r²SCAN predicts that tetragonal Ti4FeAl5 (space group P4/mmm, tetragonal) has a volume of 15.2 Å³ per atom. HSE predicts that orthorhombic Li2SiSe3 (space group Cmc21, orthorhombic) has an absorption edge at α = 10 μm⁻¹ of 3.987 eV, a 589 nm reflectivity of 15.17 %, a refractive index at a wavelength of 589 nm of 2.276, a k (589 nm) of 0.000, a refractive index at a wavelength of 193 nm of 2.725 and a k (193 nm) of 1.128. Experimentally, ZnTe (phase not stated) has a hole mass of 0.6 m_e (300 K, zincblende and wurtzite not distinguished). r²SCAN predicts that hexagonal ZnTe (space group P63mc, hexagonal) has a directional harmonic mean hole mass ⟨1/m_h*⟩⁻¹ of 0.281 m_e. r²SCAN predicts that monoclinic ScAlN2 (space group Cm, monoclinic) has an E_f of -1.72 eV/atom. TPSS gives cubic FeIn4 (space group Im-3m, cubic) an E_f of 0.11 eV/atom. rev-vdW-DF2 predicts that monoclinic HfSe3 (space group P21/m, monoclinic) (under uniaxial strain of +2% in the [100] direction) has a volume of 23.7 Å³ per atom. HSE gives monoclinic MnGe7SeTe7 (space group Cm, monoclinic) a magnetic moment of 0.31 μ_B/atom. MACE-MPA-0 (machine-learned potential) predicts that Fe3Co3Pt2 (space group Pmm2) (remark: without LO-TO splitting) has an ω_max(Γ) of 298 cm⁻¹. PBEsol+D3(BJ) gives 3R-Lu2CCl2 (pressure: 1 GPa) an effective mass of electrons of 0.42 m_e. r²SCAN gives tetragonal Ru5Au (space group P4/mmm, tetragonal) (same cell size and shape as Pt5Au) a near-Fermi-level density of states (DOS, window half-width ≈ 0.2 eV) of 1.199 states/eV per atom, a G_VRH of 80.03 GPa, a Hill-averaged Young's modulus of 202.3 GPa, an elastic stiffness c11 of 326.0 GPa, an elastic stiffness c12 of 50.61 GPa and an elastic stiffness c13 of 88.57 GPa. HSE gives tetragonal Ni2SSe (space group I-4m2, tetragonal) (remark: doubtful: it includes the strain energy of another functional's geometry) an E_f of -0.52 eV/atom. rVV10 gives monoclinic C4H9N5 (space group C2/c, monoclinic) ((001)-plane biaxial strain: -1%) (remark: doubtful) a directional harmonic mean hole mass ⟨1/m_h*⟩⁻¹ of 3.742 m_e. TM predicts that tetragonal Ba2BiI (space group P4/mmm, tetragonal) has an E_f of -1.40 eV/atom. MGGAC predicts that trigonal Mn2Ga2Si (space group P-3m1, trigonal) (-3% equibiaxial strain in (0001), other strain components zero) has a magnetic moment of 0.89 μ_B/atom. r²SCAN gives hexagonal TiAuAl (space group P63/mmc, hexagonal) ((10-10)-plane biaxial strain: -0.75%) a volume of 16.1 Å³ per atom. DSH gives monoclinic C8H10 (space group P21/c, monoclinic) (pressure: 1 GPa) a theoretical minimum vertical band gap of 6.833 eV. r²SCAN gives Pb2SnNbO6 (space group P4/mmm) a mass density of 8.796 g/cm³, an average nearest-neighbor distance ⟨d_NN⟩ of 2.193 angstrom, a lattice parameter a of 4.093 angstrom, a lattice parameter c of 8.137 angstrom and a mean distance between the niobium site and the 6 closest atoms of 2.025 angstrom. optB88-vdW predicts that orthorhombic Cs2CdPb (space group Cmcm, orthorhombic) has a volume of 45.9 Å³ per atom. GGA-PBEsol predicts that orthorhombic Na2MgCl2Br2 (space group Cmmm, orthorhombic) has a volume of 25.6 Å³ per atom. N12 predicts that monoclinic VCo3Pd2 (space group C2/m, monoclinic) (remark: doubtful: it includes the strain energy of another functional's geometry) has an E_f of -0.01 eV/atom. MACE-MPA-0 (machine-learned potential) gives orthorhombic HfTi5Ga2O2 (space group Amm2, orthorhombic) a K_0 of 170 GPa. MVS gives tetragonal TiMnRh2 (space group P4/mmm, tetragonal) (remark: not the ground state) a theoretical bandgap energy of 0.00 eV. r²SCAN gives PbSi5 (space group Fmm2) (-2% uniaxial strain along [100]) a volume of 23.9 Å³ per atom. GGA-PBEsol gives rhombohedral InGa3N4 (space group R3m, rhombohedral) (applied [0001]–[1-100] shear of +3%) an effective mass of electrons of 0.09 m_e.